Calculated properties

DFT-r2SCAN predicts that Ca6AuZn (I4/mmm) has a mean Bader charge (Ca) of 0.69 e, a mean Bader charge (Au) of -2.25 e and a mean Bader charge (Zn) of -1.91 e. DFT-r2SCAN predicts that Ba2PrRuO6 (C2/m) has a mean Bader charge (Ba) of 1.58 e, a mean Bader charge (Pr) of 2.15 e, a mean Bader charge (Ru) of 2.16 e and a mean Bader charge (O) of -1.24 e. DFT-r2SCAN gives Sr2Ni4BiSb3 (P-4m2) a mean Bader charge (Sr) of 1.39 e, a mean Bader charge (Ni) of -0.34 e, a mean Bader charge (Bi) of -0.09 e and a mean Bader charge (Sb) of -0.45 e. DFT-r2SCAN predicts that CsAc(SeO4)2 (P-3) has a mean Bader charge (Cs) of 0.92 e, a mean Bader charge (Ac) of 2.46 e, a mean Bader charge (Se) of 2.99 e and a mean Bader charge (O) of -1.17 e. DFT-r2SCAN gives Mg6Pd5Cu (Immm) a mean Bader charge (Mg) of 1.58 e, a mean Bader charge (Pd) of -1.68 e and a mean Bader charge (Cu) of -1.09 e. DFT-r2SCAN predicts that Zr4AgAu3 (P4mm) has a mean Bader charge (Zr) of 0.99 e, a mean Bader charge (Ag) of -0.62 e and a mean Bader charge (Au) of -1.12 e. DFT-r2SCAN predicts that ZrZnAl (P-6m2) has a mean Bader charge (Zr) of 1.23 e, a mean Bader charge (Zn) of -1.55 e and a mean Bader charge (Al) of 0.33 e. DFT-r2SCAN predicts that AgCrO4 (P2_1/c) has a mean Bader charge (Ag) of 1.17 e, a mean Bader charge (Cr) of 2.19 e and a mean Bader charge (O) of -0.84 e. DFT-r2SCAN gives LaRh4O8 (C2/m) a mean Bader charge (La) of 2.21 e, a mean Bader charge (Rh) of 1.41 e and a mean Bader charge (O) of -0.98 e. r2SCAN+rVV10 gives PaSBr3 (C2/m) a mean Bader charge (Pa) of 2.38 e, a mean Bader charge (S) of -0.83 e and a mean Bader charge (Br) of -0.52 e. DFT-r2SCAN gives Ta2O3(SeO3)2 (P2_1/c) a mean Bader charge (Ta) of 3.09 e, a mean Bader charge (Se) of 2.19 e and a mean Bader charge (O) of -1.17 e. DFT-r2SCAN predicts that CuAu4Ge (C2/m) has a mean Bader charge (Cu) of 0.39 e, a mean Bader charge (Au) of -0.24 e and a mean Bader charge (Ge) of 0.56 e. DFT-r2SCAN gives HfAs2O7 (P21/c) a mean Bader charge (Hf) of 2.84 e, a mean Bader charge (As) of 2.92 e and a mean Bader charge (O) of -1.24 e. r2SCAN+rVV10 gives Rb2NaTl3I6 (C2/m) a mean Bader charge (Rb) of 0.81 e, a mean Bader charge (Na) of 0.88 e, a mean Bader charge (Tl) of 0.60 e and a mean Bader charge (I) of -0.72 e. DFT-r2SCAN gives ZrPd3In2 (P4/mmm) a mean Bader charge (Zr) of 1.73 e, a mean Bader charge (Pd) of -0.88 e and a mean Bader charge (In) of 0.46 e. r2SCAN+rVV10 predicts that Bi4SnS7 (Cm) has a mean Bader charge (Bi) of 1.36 e, a mean Bader charge (Sn) of 1.15 e and a mean Bader charge (S) of -0.94 e. DFT-r2SCAN gives BaSr2CaCu (P4/mmm) a mean Bader charge (Ba) of 0.44 e, a mean Bader charge (Sr) of 0.92 e, a mean Bader charge (Ca) of 0.50 e and a mean Bader charge (Cu) of -2.58 e. DFT-r2SCAN gives CuAlZrS4 (Imma) a mean Bader charge (Cu) of 0.61 e, a mean Bader charge (Al) of 2.35 e, a mean Bader charge (Zr) of 2.20 e and a mean Bader charge (S) of -1.29 e. r2SCAN+rVV10 gives K2Mg(CO3)2·4H2O (P21/c) a mean Bader charge (K) of 0.89 e, a mean Bader charge (Mg) of 1.77 e, a mean Bader charge (H) of 0.64 e, a mean Bader charge (C) of 2.35 e and a mean Bader charge (O) of -1.33 e. DFT-r2SCAN gives SrBr2·2H2O (C2/c) a mean Bader charge (Sr) of 1.67 e, a mean Bader charge (O) of -1.27 e, a mean Bader charge (H) of 0.61 e and a mean Bader charge (Br) of -0.78 e. DFT-r2SCAN predicts that Fr2AmTe3O12 (R-3m) has a mean Bader charge (Fr) of 0.92 e, a mean Bader charge (Am) of 2.45 e, a mean Bader charge (Te) of 3.49 e and a mean Bader charge (O) of -1.23 e. DFT-r2SCAN gives La2RhPd3P4 (P-4m2) a mean Bader charge (La) of 1.64 e, a mean Bader charge (Rh) of -0.33 e, a mean Bader charge (Pd) of -0.34 e and a mean Bader charge (P) of -0.48 e. DFT-r2SCAN predicts that Cu2MgRh4S8 (R-3m) has a mean Bader charge (Cu) of 0.46 e, a mean Bader charge (Mg) of 1.69 e, a mean Bader charge (Rh) of 0.63 e and a mean Bader charge (S) of -0.64 e. DFT-r2SCAN gives Eu3NpO7 (P-1) a mean Bader charge (Eu) of 1.96 e, a mean Bader charge (Np) of 2.77 e and a mean Bader charge (O) of -1.23 e. DFT-r2SCAN predicts that Hf3Ti2Sn (Cmmm) has a mean Bader charge (Hf) of 0.22 e, a mean Bader charge (Ti) of 0.47 e and a mean Bader charge (Sn) of -1.59 e. r2SCAN+rVV10 predicts that sodium tetrafluoroantimonate(III) (P2_1/c) has a mean Bader charge (Na) of 0.91 e, a mean Bader charge (Sb) of 2.22 e and a mean Bader charge (F) of -0.78 e. r2SCAN+rVV10 gives C24H26Cd2N4O10 (P-1) a mean Bader charge (N) of -1.35 e, a mean Bader charge (H) of 0.18 e, a mean Bader charge (Cd) of 1.36 e, a mean Bader charge (C) of 0.44 e and a mean Bader charge (O) of -1.26 e. DFT-r2SCAN gives chromium tetraphosphide (C2/c) a mean Bader charge (Cr) of 0.93 e and a mean Bader charge (P) of -0.23 e. r2SCAN+rVV10 gives K2Na2HgAs2 (R-3m) a mean Bader charge (K) of 0.74 e, a mean Bader charge (Na) of 0.81 e, a mean Bader charge (Hg) of -0.37 e and a mean Bader charge (As) of -1.36 e. DFT-r2SCAN predicts that Zr4Co2In3Sn2 (P2/m) has a mean Bader charge (Zr) of 1.30 e, a mean Bader charge (Co) of -1.17 e, a mean Bader charge (In) of -0.47 e and a mean Bader charge (Sn) of -0.72 e. r2SCAN+U gives Ca3Co4O9 (P1) a mean Bader charge (Ca) of 1.62 e, a mean Bader charge (Co) of 1.58 e and a mean Bader charge (O) of -1.24 e. DFT-r2SCAN gives RaReN3 (C2/c) a mean Bader charge (Ra) of 1.62 e, a mean Bader charge (Re) of 2.27 e and a mean Bader charge (N) of -1.30 e.